DFT results

Crystal	Symmetry	Case	Method	Remark	ZPE-uncorrected E_bind(O_i–vacancy) with attraction taken as positive [eV]	Energy released when the vacancy captures an interstitial O atom (positive if exothermic, with r²SCAN zero-point correction) [eV]
NbB2	P6/mmm, #191	V_Nb–O complex, O in 2-fold B coordination	PBEsol on rescaled r2SCAN geometries	not checked against measurements; the real crystal is probably full of vacancies, unlike this ideal one	1.51	1.52
Nb2N	P-31m, #162	V_N–O complex, minimum-energy V_N site, O neighbors: 6 Nb	RPBE on rescaled r2SCAN geometries	not checked against measurements; includes the vacancy's move to another kind of site	1.68	1.68